Na6O2BrCl (Fm-3m) was studied in DFT (PBE), where its electron band mass equals 0.33 m0.

A (10-10) thin film of AlN (about 8 Å thick, with Sc for the outermost Al) was studied in DFT (r2SCAN), where its CBM depth below vacuum equals 1.74 eV.

the FeCo3(1 1 0) surface (Pmmm) (8.0 Å film) was studied in EAM (force field), where its E_surf equals 1.82 J m⁻².

Within PBE+D3(BJ), a nanosheet of ordered SnS0.5Se1.5 (Cm) (1 layer) (remark: doubtful) is found to have an electron band mass of 0.33 m0.

the AuSn4(1 1 0) surface (Ccce) (11.4 Å film) was studied in PBE+D3 (remark: doubtful), where its electronic DOS in a window of about ±0.2 eV centered on the Fermi energy equals 0.446 states/eV per atom.

The neutral vacancy (V_{Si}) in Si (P-3m1) (36-atom cell) was studied in HSEsol (remark: doubtful: the step to a band edge, which was taken from another method's bands, may not hold here), where its calculated HOMO-LUMO gap equals 0.000 eV.

A neutral Ga monovacancy (V_{Ga}) in ordered In0.75Ga0.25N (P3m1) (32-atom cell) was studied in DFT (r2SCAN), where its cell spin magnetic moment equals 3 μ_B and its largest local magnetic moment (spin contribution) equals 0.580 μ_B.

Within DFT (r2SCAN), Si4CGe3 (Amm2) is found to have an electronic DOS in a window of about ±0.4 eV centered on the Fermi energy of 0.110 states/eV per atom.